DFT results

According to ωB97M-V//ωB97X-D3(BJ), the gas-phase protolysis Mo(CH2CHCH2)4 + HCl → Mo(CH2CHCH2)3Cl + CH3CHCH2 has a Eckart tunneling factor at the highest transition state (100 °C) of 2.4, a Eckart tunneling factor at the highest transition state (200 °C) of 1.7, a Eckart tunneling factor at the highest transition state (300 °C) of 1.4 and a Eckart tunneling factor at the highest transition state (400 °C) of 1.3.

According to DFT (r2SCAN), a H interstitial defect adjacent to a native N interstitial in wurtzite AlN (P6_3mc) (charge +1, C1 symmetry, local vibrational mode: the 3rd highest of 4, mainly a stretch of N-N) has a harmonic wavenumber of 1263 cm-1, a harmonic wavenumber (¹⁵N in place of ¹⁴N at the defect's N) of 1241 cm-1 and a harmonic wavenumber (¹⁵N in place of ¹⁴N at an N 1.35 Å from the defect's N) of 1243 cm-1.

At the RPBE//rev-vdW-DF2 level, the reaction Al(acac)(CH3)2* → Al(acac)(CH3)* + CH3* on Al/Ru-terminated RuAl(110) (acac: acetylacetonate) (remark: this method puts whole depositions too far uphill) shows a reaction energy (each species adsorbed separately) of -0.01 eV.

At the optB88-vdW//rev-vdW-DF2 level, the reaction H2* → 2 H* on Al-terminated γ-TiAl(110) precovered with 4.4 N(CH3)2 per nm² (in-plane cell area 1.37 nm²) (remark: the same calculation in rev-vdW-DF2 missed its lab check on clean surfaces' barriers; the saddle is mainly another motion than the bond's breaking; it binds differently on the clean surface) shows an energy of the transition state less that on the clean surface, both relative to the gas of -0.36 eV.

At the RPBE on r2SCAN geometries level, the recoil ejection of Ge from the surface of bare Ge(111), with adatoms and rest atoms (2×2) (0 K, 1.66 nm² cell, outermost Ge kicked outward along the normal, 4 Ge-Ge bonds to the surface) (remark: the same calculation in r2SCAN missed its lab check on differences between elements' cohesive energies) shows a frozen-atom removal energy (to take neutral Ge far away with every atom frozen) of 4.40 eV.

At the DFT (r2SCAN) level, zinc-blende-type AlN alloyed with In and Y at cation fractions of 8.33% and 8.33%, respectively (fully relaxed Al40In4Y4N48 supercell, one special quasi-random structure) (remark: not checked against measurements) shows a lattice constant a of 4.493 Å.

According to PBEsol ΔSCF on r2SCAN+rVV10 geometries, a Cl atom (bonded to Hf of the surface) of reacted NbCl5 (split into Cl4Nb (on Hf and O) and Cl (on Hf)) on bare (-111) surface of monoclinic HfO2 (at a coverage of 0.76/nm²) (remark: its lab check passed, but had no case like this; other products may be lower) has a core-level Cl 2p3/2 binding energy (from the vacuum level of the adsorbate-free surface, calibrated to one measured line) of 202.74 eV.

According to rev-vdW-DF2, an ordered monolayer of the thiol C4H10S (R-SH → RS* + H*, R = butyl, H* on a surface anion) on pristine GaN(10-10) (remark: not checked against measurements; a small difference, which magnifies errors) has a reaction energy per added molecule (on going from 2.43 to 3.04 per nm², negative if favourable) of -3.0 eV and a reaction energy per added molecule (on going from 3.04 to 4.06 per nm², negative if favourable) of -2.8 eV.

At the LAK on r2SCAN geometries level, a Zn atom (bonded to 4 O; 3.60 Å from the defect) at interstitial H (charge -1; as H on metal; nearest metals Zn at 1.6 Å, Zn at 1.7 Å, Zn at 2.7 Å, In at 2.9 Å and Zn at 3.2 Å) in amorphous In-Zn oxide (In:Zn = 1:3) (remark: such values missed their lab check; a learned potential made the glass; usually not the lowest form at this charge; includes a lasting rearrangement of the glass) shows a quadrupole coupling C_Q of ⁶⁷Zn of -22.0 MHz.

At the DFT (r2SCAN) level, interstitial H in amorphous In-Sn-Zn-O with an In:Sn:Zn atomic ratio of 1:1:1 (charge +1, hydroxyl O bonded to In at 2.13, 2.21 and 2.24 Å, next O at 1.79 Å from H) (remark: a learned potential made the glass; this method's wavenumbers just missed their lab check) shows a harmonic O-H stretch wavenumber of 3349 cm-1, a O-H bond length of 0.985 Å and a Bader charge of H of 0.63 e.

According to DD-RSH-CAM, Ca substituting for Al in ordered Sc0.125Al0.875N (Cm) (chemically ordered alloy, 2a site, 4 N neighbors, mean bond length 1.91 Å) (remark: this method missed its lab check on levels) has an emission width at 300 K (electron capture at charge 0) of 0.63 eV.

At the DFT (r2SCAN) level, interstitial S in TaN (P-62m) (another low site, S takes a site of N and pushes that atom out, S next to 5 Ta and 3 N, host N displaced off the lattice sites, 0.20 Å from the nearest ideal N site) (remark: not checked against measurements; the small cell strains the interstitial, raising its energy) shows a relative energy (above r2SCAN's most stable site, which has S next to 5 Ta and 6 N, host N displaced off the lattice sites; without zero-point energy) of 0.01 eV.

According to HSE06 on r2SCAN geometries, a Ga atom (bonded to 4 O; 3.75 Å from the defect) at an O vacancy holding two H (charge 0; as two H on metals; the missing O was bonded to 2 Ga and 1 Zn; nearest metals Ga at 1.7 Å, Zn at 1.8 Å, Ga at 2.1 Å, Ga at 3.0 Å and Ga at 3.3 Å) in a-GaZnO (Ga:Zn = 2:1) (remark: such values missed their lab check; a learned potential made the glass) has a quadrupole coupling C_Q of ⁷¹Ga of 10.8 MHz.

According to rev-vdW-DF2, CH2C(O)CHC(CH)O* + O* → CH2C(O)CHC(C)O* + OH* on Rh(100) (remark: this method missed its lab check) has an activation barrier from the separately adsorbed reactants of 1.07 eV.

According to DFT (PBEsol), antipolar orthorhombic (Pbca) Hf0.25Zr0.75O2 with Gd on 12.5% of the cation sites and compensating vacancies on 3.12% of the O sites (stress-free, one quasi-random Zr21Hf7Gd4O62 cell) (remark: not checked against measurements) has a shortest edge of the pseudocubic cell of 5.072 Å, a middle edge of the pseudocubic cell of 5.134 Å and a longest edge of the pseudocubic cell of 5.264 Å.

At the LAK on r2SCAN geometries level, an O atom (bonded to 3 In and 1 Zn; 3.56 Å from the defect) at interstitial H (charge -1; as a hydroxyl; nearest metals Zn at 2.5 Å, In at 2.6 Å, In at 2.6 Å, Ga at 2.6 Å and In at 2.9 Å) in amorphous 3:1:1 indium-gallium-zinc oxide (remark: such values missed their lab check; a learned potential made the glass; metals trap two of the electrons, and in HSE06 such forms are almost never as stable as charge +1; includes a lasting rearrangement of the glass) shows a quadrupole coupling C_Q of ¹⁷O of 1.57 MHz.

At the optB88-vdW//rev-vdW-DF2 level, the reaction cyclo[C(CH2O)CHCHCHCH]* → cyclo[C(CH2)CHCHCHCH]* + O* on Pt(111) (remark: the same calculation in rev-vdW-DF2 missed its lab check) shows an activation barrier from the adsorbed reactant of 0.84 eV.

According to DFT (r2SCAN), O substituting for C adjacent to Sc substituting for Si in 4H-SiC (P6_3mc) (ground-state configuration in each charge state) (remark: not checked against measurements) has a transition level above valence band (0/-1) of 2.22 eV, a pressure coefficient of the transition level's height above the valence band (0/-1) of 8 meV/GPa and a pressure coefficient of the transition level's depth below the conduction band (0/-1) of -6 meV/GPa.

According to hybrid DFT (HSE06), W on C's site in C (Fd-3m) (charge -1, spin 1/2, about D2d symmetry, nucleus: W with 12 C at 1.86 to 2.60 Å, part of the defect and with the most spin) has a net spin on the atom (in its Voronoi cell) of 0.653 electrons, a net s spin on the atom (in its PAW sphere) of 0.060 electrons, a net p spin on the atom (in its PAW sphere) of -0.001 electrons, a net d spin on the atom (in its PAW sphere) of 0.660 electrons and a net f spin on the atom (in its PAW sphere) of -0.001 electrons.

According to hybrid DFT (HSE06), Be substituting for Al in α-Al2O3 (R-3c) (charge +2, spin 3/2, about C3 symmetry, nucleus: Al with 6 O at 1.83 to 2.00 Å, 2.0 Å from the atom with the most spin) (remark: the isotropic part lacks core polarization) has a principal ²⁷Al hyperfine value (smallest in size) of -12.6 MHz, a principal ²⁷Al hyperfine value (middle in size) of -12.6 MHz and a principal ²⁷Al hyperfine value (largest in size) of -12.7 MHz.

At the rev-vdW-DF2 level, the band of the O-H stretch of weakly hydrogen-bonded OH bonded to Si (the lower in wavenumber of 2 such; one mode per cell) at the reacting site before the step O-H* + Hf(MeCp)2Me(OMe) → O-Hf(MeCp)2(OMe)* + CH4 on low-cristobalite SiO2(101) (single-silanol coverage: 4.9 nm⁻²) (in-plane cell area of 1.6 nm²) (remark: such values missed their lab check in r2SCAN+rVV10) shows a harmonic wavenumber of 3540 cm-1.

According to DFT (PBEsol), wz-AlN:Ca,Ti with 8.33% Ca and 8.33% Ti as percentages of all cation sites ((0001)-oriented film at -3% biaxial strain, single Al40Ca4Ti4N48 special quasirandom structure, lowest unconstrained polarization-switching path found for 48 formula units) (remark: not checked against measurements) has a switching barrier of 86.6 meV per formula unit.

According to harmonic transition-state theory on rev-vdW-DF2, the reaction H2O* + O* → 2 OH* on Al/Rh-terminated RhAl(110) precovered with 6.9 Al(CH3) per nm² (1.01 nm² cell) (remark: this method missed its lab check on clean surfaces' barriers; an adsorbed state may be short-lived; the surface itself rearranges; the layer rearranges into a higher form than its reference, and a lower one may exist) has a log10 of the forward rate constant in s⁻¹ (200 °C, per site at unit coverages) of 4.2, a log10 of the forward rate constant in s⁻¹ (300 °C, per site at unit coverages) of 5.1 and a log10 of the forward rate constant in s⁻¹ (400 °C, per site at unit coverages) of 5.8.

At the optB88-vdW on rev-vdW-DF2 geometries level, an ordered monolayer of the amine C12H27N (R-NH2 → RNH2*, R = dodecyl) on pristine (111) facet of Al (coverage 4.84 molecules nm⁻², 1 per surface cell) (remark: not checked against measurements; a thicker slab binds a little more weakly) shows a reaction energy per molecule (from the uncoated surface and the gas, negative if favourable) of -1.95 eV.